DFT results

HISS predicts that Ni_{i} in monoclinic hafnia (No. 14) (overall spin moment 1 μB when the defect charge is +1, 0 μB when it is 0) (remark: a lower electronic state was found; one vibration describes it poorly; such barriers missed their lab check, and real ones can be far lower) has a classical barrier to electron trapping by the defect in charge state +1, from configuration-coordinate curves of 0.35 eV and a Marcus electron-capture barrier, q = +1 of 0.09 eV.
HISS gives Y on Zr's site next to a vacancy of O in HfZrO4 (Pc) (on the O site with 1 Hf + 2 Zr neighbours at a mean 2.11 Å, net spin 1 μB at charge -2 and 0 μB at charge -3) (remark: one charge is never the lowest (negative U); the pair isn't bound at some charges; such barriers missed their lab check, and real ones can be far lower) a classical barrier to electron trapping by the defect in charge state -2, from configuration-coordinate curves of 0.06 eV and a Marcus electron-capture barrier, q = -2 of 0.06 eV.